TaWMoSi6 in I4mm by r2SCAN+SOC → calculated band gap 0.00 eV
WMoSiGe3 in Cm, neutral Ge vacancy (next to 3 Ge, 3 Mo, 2 Si and 2 W), 36-atom cell by hybrid DFT (HSE06) → density of states within about 0.4 eV of the Fermi level 0.297 states/eV per atom
LaPtBi in P63mc, neutral La vacancy, 54-atom cell by DFT (r2SCAN) → density of states within about 0.4 eV of the Fermi level 0.248 states/eV per atom
Y2SiS in I41/amd, Cl substituting for S, 10% Cl by DFT (r2SCAN) → density of states within about 0.4 eV of the Fermi level 0.171 states/eV per atom
cubic CaZrF6(110) surface, 12.0 Å film by hybrid DFT (HSE06) → mean distance to the nearest neighbour 2.031 Å, distance between the film's outermost nuclei 12.00 Å, shortest distance between two atoms 1.907 Å
SrLaTeSe(11-20) surface in R3m, 6.6 Å film by DFT (r2SCAN) → density of states within about 0.2 eV of the Fermi level 0.472 states/eV per atom
Ca2MgO3(010) surface in Immm, 11.6 Å film by HSE03 → calculated band gap 3.99 eV
SrLaCu2As2 in P-3m1 by DFT (r2SCAN) → density of states within about 0.2 eV of the Fermi level 0.328 states/eV per atom
alpha′-Ag3In in Pm-3m, Ti-on-In substitution (Ti_{In}), 1 in 8 by r2SCAN+rVV10+SOC → density of states within about 0.4 eV of the Fermi level 0.325 states/eV per atom
Ti3Ni in P4/mmm by SG4 → density of states within about 0.4 eV of the Fermi level 1.203 states/eV per atom
Rb2PdSSe(100) surface in Cmc21, 3.7 Å film by DFT (r2SCAN) → surface energy 0.48 J/m2
ZrIrPdAl(110) surface in F-43m, 6.7 Å film by DFT (LDA) → work function 4.38 eV
PtSnTe in Pca21, (100) surface, 6.5 Å film by hybrid DFT (HSE06) (remark: doubtful) → calculated band gap 0.24 eV
Mn5Co2 in C2/c by hybrid DFT (HSE06) → calculated band gap 0.00 eV
L12 TaCo3 in Pm-3m, Pt substituting for Ta, 1 in 8 by DFT (r2SCAN) → lattice constant a 3.622 Å, mean distance from the doped site to its 12 nearest neighbours 2.531 Å, change in volume per atom 1.861 %
Hf3Ge2 in P4/mbm by MN15-L → density of states within about 0.4 eV of the Fermi level 0.630 states/eV per atom